Calculated properties

| Crystal | Symmetry | Case | Theory | Result |
|---|---|---|---|---|
| Ba3Sn3N4 | I4mm, tetragonal | - | DFT (r2SCAN) | cell volume per atom 25.5 Å³/atom |
| YNb2Al4 | I4/mmm, tetragonal | (103) surface | DFT (r2SCAN) | vacuum work function 3.71 eV |